Calculated properties

At the r2SCAN with HSE06 band edges level, interstitial H in pyrite-type MgSe2 (Pa-3) (remark: further charges may be stable) shows an E(-1/+1) - E_VBM of 1.09 eV and an E_CBM - E(-1/+1) of 1.55 eV.
At the HSE06 level, interstitial Cu in Zn3O(SO4)2 (P21/m) shows an E(+1/+2) - E_VBM of 1.98 eV, an E_CBM - E(+1/+2) of 3.64 eV, an E(-1/+1) - E_VBM of 4.45 eV and an E_CBM - E(-1/+1) of 1.17 eV.